{"compound": "trigonal ordered CdCl1.5Br0.5", "space_group": "P3m1, no. 156", "system": "O atom occupying a Br lattice site, 1 in every 4 substituted", "method": "r²SCAN+D3(BJ)", "total magnetic moment per cell [μB]": 1, "maximum local spin moment [μB]": 0.855}
{"compound": "monoclinic GaAlO3", "space_group": "C2/m", "system": "(100) surface, 17.5 Å film", "method": "PBEsol", "ionisation energy [eV]": 6.85}
{"compound": "hexagonal ordered CaCl1.5Br0.5", "space_group": "P-6m2, no. 187", "system": "(11-20) slab, 11.8-Å-thick slab", "method": "PBE+D3(BJ)", "remark": "doubtful: it includes the strain energy of another functional's geometry", "surface energy [J/m²]": 0.22}
{"compound": "hexagonal NbWS2Se2", "space_group": "P-6m2, no. 187", "system": "neutral W-on-Nb antisite, simulation box of 24 atoms", "method": "PBE+D3(BJ)", "remark": "doubtful", "N(E) within ~0.4 eV of EF [states/eV per atom]": 0.319}
{"compound": "orthorhombic Hf2Ni8As3P", "space_group": "Amm2, no. 38", "method": "PET-OMat-S (machine-learned potential)", "volume [A^3/atom]": 13.0}
{"compound": "monoclinic CdHgZn2S4", "space_group": "Cm, no. 8", "system": "(010) slab, 9.9-Å-thick slab", "method": "PBE", "remark": "doubtful: it includes the strain energy of another functional's geometry", "surface energy [J/m²]": 0.30}
{"compound": "trigonal NbMoCN", "space_group": "P3m1, no. 156", "system": "(11-20) slab, 4.4-Å-thick slab", "method": "r2SCAN", "N(E) within ~0.2 eV of EF [states/eV per atom]": 0.390}
{"compound": "monoclinic Ir3Rh", "space_group": "C2/m, no. 12", "system": "(010) slab, 6.8-Å-thick slab", "method": "LDA", "remark": "doubtful: it includes the strain energy of another functional's geometry", "surface energy [J/m²]": 3.85}